Fe2Co3Pt4 (C2/m) by LDA -> net magnetic moment μ 1.33 μ_B/atom
GdO2 (C2/m) by rMS-RPBEl -> net magnetic moment μ 2.33 μ_B/atom
(001) elemental gallium-III surface (I4/mmm), thickness t = 11.2 Å by r²SCAN (remark: doubtful) -> work function φ 4.14 eV [experimental value: Ga (orthorhombic, Cmce): work function 4.2 eV]
MnS2 (P-3m1), sheet, 1 layer by rVV10 -> net magnetic moment μ 0.98 μ_B/atom
Hf5ZnSb3 (P63/mcm), neutral Zn monovacancy, 36 atoms/cell by r²SCAN -> mean radial shift ⟨Δr⟩ of the defect's first neighbours (negative if inward) -0.036 Å, maximum host-atom displacement 0.061 Å
MgMoPt6 (P4/mmm) by TASK -> electronic density of states near the Fermi level (within about 0.4 eV) 0.619 states/eV per atom
(001) NbRhPt3 surface (Cmcm), thickness t = 5.8 Å by PBEsol -> work function φ 4.98 eV
Se8TeO3 (C2) by r2SCAN+rVV10 -> ΔEf -0.07 eV per atom
(010) Ca2Fe2Ge2N surface (C2/m), thickness t = 5.9 Å by r²SCAN -> specific surface energy 1.27 J m⁻²
Ir5CuAl4 (P4/mmm), (110) surface, 6.3 Å film by r²SCAN -> calculated bandgap 0.00 eV
Zr2MoAu (P4/mmm), (110) surface, 7.2 Å film by r2SCAN+SOC -> electronic density of states near the Fermi level (within about 0.2 eV) 0.968 states/eV per atom
ordered W0.4Mo0.6S2 (Cm), 2D slab, 1L by vdW-DF-cx -> IP 5.99 eV
ordered SnS0.5Se1.5 (P3m1), substitutional Al impurity at the Sn site (site 1 of 4), 1 in every 12 substituted by PET-MAD-S 1.6 (machine-learned potential) (remark: doubtful: it includes the strain energy of another functional's geometry) -> energy of substitution -0.52 eV
(001) indium(III) antimonide surface (P42/mnm), thickness t = 11.6 Å by r²SCAN -> IP 4.74 eV [experimental value: InSb (F-43m): ionisation energy 4.77 eV (photothreshold)]
Ga3AlP2NAs (Pm) by vdW-DF-C09 (remark: doubtful: it includes the strain energy of another functional's geometry) -> ΔEf -0.35 eV per atom
β-SrSi2 (I41/amd), Ba substituting for Sr, 1 in 10 by SOGGA -> electronic density of states near the Fermi level (within about 0.4 eV) 0.308 states/eV per atom
(0001) molybdenum digermanide surface (P6222), thickness t = 9.0 Å by r²SCAN -> specific surface energy 1.47 J m⁻²
In2Ga3Al3Sb8 (P1), neutral In on the Al site (site 2 of 3), relative to the pure elements, supercell of 32 atoms by optB88-vdW (remark: doubtful: it includes the strain energy of another functional's geometry) -> E_form 0.49 eV
manganese(II) tungstate (Cmcm), neutral native Mn interstitial, relative to the pure elements, supercell of 36 atoms by r²SCAN (remark: not the ground state; doubtful: two programs disagree under PBEsol) -> E_form 1.89 eV
MgYPd2 (P4/mmm), neutral Y monovacancy, 32 atoms/cell by OFR2 -> electronic density of states near the Fermi level (within about 0.4 eV) 0.437 states/eV per atom
Y2Pd3ZnSi4 (P-4m2), Co substituting for Pd (4-fold site), 1 in 12 by SevenNet-0 (machine-learned potential) -> energy of substitution 0.70 eV
(100) plutonium ditelluride surface (P4/nmm), thickness t = 10.9 Å by HSE06 -> work function φ 5.16 eV
TiZnGa, (11-20) film, about 8 Å thick, with In for the outermost Ga by PBEsol -> electronic density of states near the Fermi level (within about 0.2 eV) 0.684 states/eV per atom
TiSnS3Se (Cm) by r²SCAN (remark: doubtful: it includes the strain energy of another functional's geometry) -> ΔEf -0.91 eV per atom
TiCu3Zn4 (P4/mmm), neutral Zn monovacancy, relative to the pure elements, supercell of 32 atoms by SOGGA (remark: doubtful: it includes the strain energy of another functional's geometry) -> E_form 1.76 eV
Hf2TiSnZn2N2 (Amm2) by optB86b-vdW (remark: doubtful: it includes the strain energy of another functional's geometry) -> excess enthalpy over a mechanical mixture of Cmcm HfTiZnN and Cmcm HfSnZnN 253.9 meV/atom
ordered Sr0.75Ca0.25O (Pm-3m), substitutional P impurity at the O site (next to 2 Ca and 4 Sr), 1 in every 16 substituted by r²SCAN -> net magnetic moment of the simulation cell (spin only) 1 μ_B
Li2Si3GeAs6 (P1) by HSE06 -> ΔEf -0.24 eV per atom
La8GeSe7 (I4/mmm), substitutional P impurity at the Se site (site 2 of 2), 1 in every 14 substituted by r²SCAN -> energy of substitution 0.55 eV
(010) InBiS2 surface (C2/m), thickness t = 9.3 Å by EV93 (remark: doubtful: the gap is so narrow that the bands may be crossed or inverted) -> calculated min. direct gap 0.067 eV
Y3Au2Ag3 (P-62m) by PBEsol -> min. optical phonon freq. at Γ (imag. as negative) 58.39 cm-1
CuAu-I-type PtMn, substitutional Mg impurity at the Mn site, 1 in every 16 substituted by HSE06 -> electronic density of states near the Fermi level (within about 0.4 eV) 0.241 states/eV per atom, spin polarisation near the Fermi level -1.03 %, net magnetic moment of the simulation cell (spin only) 4.672 μ_B, max. atomic spin moment ms 4.418 μ_B